Compound & Space group & Case & experiment & Functional & Result \\
\hline
ScYN$_2$ & C2 & - & - & DFT (PBE) & density ρ 5.108 g/cm³; mean nearest-neighbour distance 2.295 Å; lattice parameter a 5.787 Å; cell length b 10.02 Å; c-axis lattice parameter 5.783 Å; angle β between the conventional lattice vectors a and c 109.6 deg \\
LiCu3Si2 & P-3m1 & - & - & DFT (PBE) & density ρ 4.762 g/cm³; mean nearest-neighbour distance 2.436 Å; lattice parameter a 3.741 Å; c-axis lattice parameter 14.60 Å; Si-site bond length averaged over the 6 nearest neighbours 2.470 Å \\
SrHfO3 & P4/mbm & - & SrHfO3 (orthorhombic perovskite, Pnma): density = 7.6 g/cm³ & DFT (PBEsol) & density ρ 7.738 g/cm³; mean nearest-neighbour distance 2.173 Å; lattice parameter a 5.714 Å; c-axis lattice parameter 4.129 Å; minimum distance from Hf to any other atom 2.063 Å \\
ZrNbN$_2$ & Pmm2 & - & - & DFT (PBEsol) & density ρ 7.783 g/cm³; mean nearest-neighbour distance 2.230 Å; lattice parameter a 2.871 Å; cell length b 3.014 Å; c-axis lattice parameter 5.231 Å; Zr-site bond length averaged over the 6 nearest neighbours 2.284 Å \\
ordered GaP$_{0.875}$Sb$_{0.125}$ & Cm & - & - & DFT (PBE) & density ρ 4.256 g/cm³; mean nearest-neighbour distance 2.393 Å; lattice parameter a 25.92 Å; cell length b 3.955 Å; c-axis lattice parameter 6.848 Å; angle β between the conventional lattice vectors a and c 95.04 deg \\
W2Al & P42/mnm & - & - & DFT (PBE) & density ρ 14.20 g/cm³; mean nearest-neighbour distance 2.566 Å; lattice parameter a 9.595 Å; c-axis lattice parameter 5.014 Å; mean radius of the first coordination shell around the tungsten site 2.885 Å \\
RuPtNi$_2$Al$_8$ & C2 & - & - & DFT (PBE) & density ρ 5.706 g/cm³; mean nearest-neighbour distance 2.532 Å; lattice parameter a 7.859 Å; cell length b 5.978 Å; c-axis lattice parameter 7.866 Å; angle β between the conventional lattice vectors a and c 97.59 deg \\
PbSn$_4$S$_5$ & I4/mmm & - & PbSn4S5 (montesite): density = 5.66 g/cm³ (natural, massive; species status uncertain) & DFT (PBEsol) & density ρ 5.817 g/cm³; mean nearest-neighbour distance 2.841 Å; lattice parameter a 4.081 Å; c-axis lattice parameter 28.87 Å; S-site bond length averaged over the 6 nearest neighbours 2.886 Å \\
ε-cobalt monosilicide & - & -3% [001] uniaxial strain & unstrained CoSi (cubic, P213): density = 6.65 g/cm³ & DFT (PBEsol) & density ρ 6.877 g/cm³; mean nearest-neighbour distance 2.272 Å; minimum distance from Si to its nearest neighbors 2.272 Å; maximum first-shell Si–neighbour separation r$_{max}$ 2.743 Å; average lateral strain 0.896 % \\
SbNbC$_2$ & P6$_3$mc & - & - & DFT (PBE) & density ρ 4.949 g/cm³; mean nearest-neighbour distance 2.106 Å; lattice parameter a 3.397 Å; Nb-site bond length averaged over the 4 nearest neighbours 2.054 Å \\
CuSe & Fm-3m & - & CuSe (klockmannite (α), P63/mmc): density = 5.99 g/cm³ & r2SCAN+D3(BJ) & density ρ 7.275 g/cm³; mean nearest-neighbour distance 2.534 Å; lattice parameter a 5.067 Å; minimum distance from Cu to any other atom 2.534 Å \\
Zr$_2$V & P$\bar{6}$m2 & - & - & DFT (PBEsol) & density ρ 6.714 g/cm³; mean nearest-neighbour distance 2.813 Å; lattice parameter a 4.742 Å; c-axis lattice parameter 2.964 Å; mean radius of the first coordination shell around the zirconium site 3.044 Å \\